r2SCAN+D4 gives Al4Au3AgO8 (#166) a directionally averaged hole effective mass (harmonic mean) of 0.406 mₑ. mBEEF predicts that CsRbLiSb (P21/m) (remark: doubtful) has a directionally averaged hole effective mass (harmonic mean) of 2.735 mₑ. r2SCAN+rVV10+SOC gives C2H4O2SSe (#7) (under 1.5 GPa pressure) a directionally averaged hole effective mass (harmonic mean) of 1.369 mₑ. MVS gives silicon carbide (SiC) (#156) a directionally averaged hole effective mass (harmonic mean) of 0.553 mₑ and an optical transition energy (median) of 8.403 eV. Measurements on SiC (6H, P63mc) find a hole mass of 1 m_e.